DFT results

Q: What does HSE06 ΔSCF on r2SCAN geometries give for Y on Zr's site next to a vacancy of O in monoclinic ZrO2 (space group P21/c) (charge -1, on the O site with 3 Zr at 2.05 to 2.16 Å, atom: Y with 6 O at 2.16 to 2.38 Å, part of the defect) (remark: such values missed their lab check, which had only other elements)?
A: The Y 3d core-level binding energy shift relative to substitutional Y on the Zr site in charge state -1 is -0.27 eV.

Q: What does TASK on r2SCAN geometries give for ZnSe:Al (F-43m, N_Al = 3.4×10²⁰ cm⁻³, 1.56% of Zn sites) (periodic dopants in the neutral charge state, lattice vectors of the r2SCAN-relaxed undoped host, spin-orbit effects omitted) (remark: not checked against measurements)?
A: The E$_F$ relative to the CB edge is 0.763 eV.

Q: What does RPBE//rev-vdW-DF2 give for MoOCl$_4$ on Mo(321) with 16.2 preadsorbed B atoms per nm² (1.11 nm² surface supercell) (remark: the same calculation in rev-vdW-DF2 missed its lab check on clean surfaces; it may split as it lands; the search may have missed a lower arrangement of the layer)?
A: The E$_{ad}$ (negative = bound) is -2.04 eV and the change in adsorption energy relative to the clean surface (positive = weaker binding) is 2.61 eV.

Task: estimate the DFT (r2SCAN) result for a Ga atom (bonded to 5 O; to 4 O without the defect; 2.91 Å from the defect) at an O vacancy (charge +2; the missing O was bonded to 2 Ga and 1 Zn; nearest metals Zn at 2.2 Å, Ga at 2.9 Å, Ga at 3.4 Å, Ga at 3.4 Å and Zn at 3.4 Å) in amorphous gallium zinc oxide with an atomic Ga:Zn ratio of 2:1 (remark: not checked against measurements; a learned potential made the glass; includes a lasting rearrangement of the glass; without the cell's charged background, about 0.2 eV higher per unit of positive charge; with the core hole its sign may differ).
Answer: Ga 1s XPS binding energy shift (initial-state approximation) referenced to the mean of all Ga sites in the defect-free film -0.09 eV and initial-state Ga 1s core-level shift (CLS) from the same atom's binding energy in the pristine structure -0.64 eV

Q: What does DFT (r2SCAN) give for an H atom (neighbours Zn at 1.73 Å (which has 3 O), In at 2.41 Å (5 O); nearest O at 2.80 and 2.81 Å) at an O vacancy holding one H (charge +1; as H on metal; the missing O was bonded to 2 In and 2 Zn; nearest metals Zn at 2.0 Å, In at 2.3 Å, In at 2.3 Å, Zn at 3.0 Å and Zn at 3.1 Å) in amorphous InGaZnO_x (In/Ga/Zn molar ratio 2/1/3) (remark: such values missed their lab check, which had only other elements; a learned potential made the glass)?
A: The ²H C_Q is 0.040 MHz and the EFG tensor asymmetry is 0.20.

Q: What does hybrid DFT (HSE06) give for polar orthorhombic (Pca21) ZrO2 with Y on 6.25% of the cation sites and H on 3.12% of the anion sites (stress-free, one quasi-random Zr30Y2O62H2 cell) (remark: not checked against measurements)?
A: The unit-cell parameter a is 5.275 Å, the lattice constant b is 5.070 Å and the c-axis lattice constant is 5.103 Å.

Q: What does DFT (PBEsol) give for a perfect crystal of L12 Al3Sc (tension normal to (111) at 0 K, lateral lattice fixed, no shear, smallest cell so no slip is possible, tensile stress positive)?
A: The normal stress at 0% strain is 0.0 GPa, the normal stress at 3% strain is 5.0 GPa, the normal stress at 6% strain is 9.0 GPa, the normal stress at 9% strain is 11.8 GPa, the normal stress at 12% strain is 13.6 GPa and the normal stress at 15% strain is 15.0 GPa.

Task: estimate the hybrid DFT (HSE06) result for the complex formed by a zinc dopant on a gallium site and a cadmium dopant on a gallium site in hexagonal gallium nitride (charge -1, spin 1/2, about C1 symmetry, nucleus: Ga with 4 N at 1.92 to 1.96 Å, 3.54 Å from the atom with the most spin) (remark: the isotropic part lacks core polarization).
Answer: ⁶⁹Ga principal hyperfine coupling constant (smallest in magnitude) -20.0 MHz, ⁶⁹Ga principal hyperfine coupling constant (second largest in magnitude) -21.2 MHz and largest-magnitude principal value of the ⁶⁹Ga hyperfine tensor -21.4 MHz

Q: What does ωB97X-D3(BJ) give for gaseous SiCl3(iPr-amd) (name: trichloro(N,N'-diisopropylacetamidinato)silane)?
A: The ZPE is 6.913 eV.

Q: What does DD-PBE0 on HSE06 geometries give for Rh on Ge's site in rutile GeO2 (space group P42/mnm) (charge +1, spin 1, about D2h symmetry, nucleus: O with 2 Ge at 1.89 to 1.95 Å and 1 Rh at 1.91 Å, 1.91 Å from the atom with the most spin, mean of 4 alike)?
A: The ¹⁷O isotropic hyperfine coupling constant is -8.00 MHz, the anisotropic ¹⁷O hyperfine coupling constant b (A∥ = a + 2b) is -14.0 MHz, the electric quadrupole interaction constant eQV_zz/h of O-17 is 5.37 MHz and the spin density integrated over the atom's Voronoi cell is 0.152 electrons.

Task: estimate the DFT (r2SCAN) result for gallium on the hafnium site near the interface of a-HfO$_2$ on a-InGa$_3$Zn$_2$O$_8$ (5.8 Å into the amorphous HfO2 from interface 2, at a site bonded to 7 O, Fermi level at the VBM of amorphous InGa3Zn2O8, against α-Ga and hcp Hf) (remark: one site in one model; not checked against measurements).
Answer: E$_f$ (q = +1) 6.73 eV and E$_f$ (q = 0) 7.46 eV

Task: estimate the LAK ΔSCF on r2SCAN geometries result for a C atom (bonded to 5 Ti at 2.00 to 2.11 Å; 2.0 Å from the defect's centre; 2.2 Å into the electrode from the electrode's other outer plane) at a Ti vacancy (4.1 Å into the electrode from the electrode's outer plane) in a stack of monoclinic HfO$_2$(001) sandwiched between Ti$_3$AlC(001) electrodes (remark: atoms' shifts narrowly missed their lab check; one small model of the interface; the stack's own moments are left out).
Answer: change in the same atom's C 1s binding energy on introducing the defect -0.45 eV

Q: What does PBEsol on r2SCAN geometries give for Nb migration by the vacancy mechanism in IrSi (space group Pnma) (on Ir's site, paired with a vacancy of Ir, axes b < a < c) (remark: not checked against measurements)?
A: The solute–vacancy binding energy (positive = attractive) is 0.21 eV.

Task: estimate the PBEsol on r2SCAN geometries result for an extra Co atom in amorphous HfSiO4 (charge 0, mean over cells) (remark: not checked against measurements; a learned potential made the glass; charge or spin leaves the guest in some cells; an electronic state is unsure).
Answer: overall barrier to travel 10 Å from the most stable position 1.44 eV

Task: estimate the RPBE//r2SCAN+rVV10 result for the etch reaction CuCl(s) + PEt3(g) → CuCl(PEt3)(g) of periodic bulk crystal of CuCl (space group F-43m) (remark: only r2SCAN+rVV10 has a lab check's verdict).
Answer: overall reaction energy per atom removed -0.84 eV

Task: estimate the PBE0-D3(BJ)//ωB97X-D3(BJ) result for the gas-phase conversion of WH$_3$Br$_2$ to WH$_4$Br via protonolysis by H$_2$ with release of HBr (remark: the same calculation in ωB97M-V missed its lab check on transition metals' reaction enthalpies; strong spin-orbit coupling is left out).
Answer: reaction enthalpy ΔH$_r$ (298 K) 146.8 kJ mol⁻¹

Task: estimate the DFT (r2SCAN) result for an O atom (bonded to 2 In and 1 Ga at 1.85 to 2.14 Å) (the lower in coupling of 2 such) in amorphous indium gallium oxide with an atomic In:Ga ratio of 2:1 (pristine, quenched model 4) (remark: such values missed their lab check; a learned potential made the glass).
Answer: ¹⁷O quadrupolar coupling constant C_Q 2.73 MHz and EFG tensor asymmetry 0.45

Task: estimate the PBEsol ΔSCF on r2SCAN+rVV10 geometries result for an F atom (bonded to 3 Co of the surface) of adsorbed atomic F on clean Co(0001) surface (coverage = 1.19/nm2) (remark: its lab check passed, but had no case like this).
Answer: E$_B$(F 1s) (E$_F$ = 0, calibrated to one experimental line) 683.87 eV

Q: What does HSE06 on r2SCAN+rVV10 geometries give for polar orthorhombic (Pca21) ZrO$_2$ with In on 6.25% of the cation sites and compensating vacancies on 1.56% of the O sites (Zr$_{30}$In$_2$O$_{63}$ SQS (one configuration), (001) film strained biaxially by -2%, collective polarization reversal with role reversal of polar and spacer layers)?
A: The calculated VBM–CBM gap (at the transition state) is 5.17 eV.

Task: estimate the HSE06 (relaxed in HSE06) result for H at an interstitial site in amorphous In-Ti oxide (In:Ti = 5:1 at. ratio) (site mean) (remark: a learned potential made the glass; not checked against measurements; in r2SCAN it would probably ionise first at some sites).
Answer: E$_a$,min of a single metal-to-metal H hop, q = -1 0.67 eV

Task: estimate the transition-state theory on RPBE//r2SCAN+rVV10 result for the reaction Zn(C2H5)2(g) + H* → ZnC2H5* + C2H6(g) (exchange with a surface group; the molecule's C atom bonds to the surface group's H atom, and the rest of the molecule stays on the surface) at a surface P atom on hydrogen-covered GaP(001)-(2×2) surface (single H on every dimer, 1.18 nm² surface cell) (remark: not checked against measurements).
Answer: log10 of the reaction rate per free site (s⁻¹) from the gas phase at 1 Torr and 400 °C -7.0, log10 of the reaction rate per free site (s⁻¹) from the gas phase at 1 Torr and 550 °C -5.3 and log10 of the reaction rate per free site (s⁻¹) from the gas phase at 1 Torr and 700 °C -4.1

Task: estimate the rev-vdW-DF2 result for inward diffusive transport of oxygen at the stepped (211)-oriented Rh surface (initial state: most stable surface site, final state: most stable subsurface site down to 2.15 Å, moving atom: the most weakly adsorbed of 7 O per cell (9.9 nm⁻²), others remain adsorbed) (remark: not checked against measurements; the saddle leads to a state with another adatom moved).
Answer: overall energy barrier without zero-point correction 1.35 eV

Q: What does r2SCAN+rVV10 give for the band of the antisymmetric N-H stretch of NH2 bonded to Hf and N (one mode per cell) at the reacting site after the step N-HfCl3* + N2H4 → N-HfCl2(NHNH2)* + HCl (earlier: HfCl4 binds at N-H and loses Cl as HCl) on β-Si3N4(0001) with 6.0 NH2 and 6.0 NH per nm² (1.5 nm² cell) (remark: not checked against measurements; the product may have lower forms)?
A: The I$_{IR}$ per cell (E ⊥ surface) is 5.9 km/mol.

Q: What does hybrid DFT (HSE06) give for a manganese dopant on an aluminum site in wurtzite aluminum nitride (space group P6$_3$mc) (charge 0, spin 2, about C3v symmetry, nucleus: Al with 4 N at 1.88 to 1.91 Å, 3.09 Å from the atom with the most spin, mean of 3 alike)?
A: The e²qQ/h of ²⁷Al is -2.59 MHz, the asymmetry parameter of the electric-field-gradient (EFG) tensor is 0.88, the spin density integrated over the atom's Voronoi cell is 0.007 electrons, the spin-up minus spin-down s occupation in the atom's PAW sphere is 0.002 electrons, the p contribution to the site's PAW-sphere spin magnetisation is 0.004 electrons and the d-orbital spin population in the atom's PAW sphere is 0.001 electrons.